Simulation summary

- Gd2Rh6BC (Fm-3m): MACE-MPA-0 (machine-learned potential) shear modulus (Hill average) 67.23 GPa, Young's modulus (Hill average) 179.3 GPa, elastic constant C11 285.4 GPa, elastic constant C12 127.1 GPa, elastic constant C44 60.30 GPa, Poisson's ratio (Hill average) 0.334
- tetragonal GaInRbCsO4 (I-4, no. 82): MACE-MPA-0 (machine-learned potential) shear modulus (Hill average) 17.15 GPa, Young's modulus (Hill average) 46.21 GPa, elastic constant C11 99.39 GPa, elastic constant C12 31.57 GPa, elastic constant C13 43.05 GPa, elastic constant C33 48.47 GPa
- orthorhombic PdRb2F3I (Amm2, no. 38): PBEsol shear modulus (Hill average) 9.33 GPa, Young's modulus (Hill average) 24.41 GPa, Poisson's ratio (Hill average) 0.309, longitudinal speed of sound in a polycrystal 2.666 km/s, transverse speed of sound in a polycrystal 1.402 km/s
- trigonal TiHf2S4Se2 (P3m1, no. 156): SevenNet-l3i5+D3(BJ) (machine-learned potential) shear modulus (Hill average) 26.92 GPa, Young's modulus (Hill average) 66.68 GPa, elastic constant C11 123.9 GPa, elastic constant C12 33.46 GPa, elastic constant C13 15.36 GPa, elastic constant C33 49.91 GPa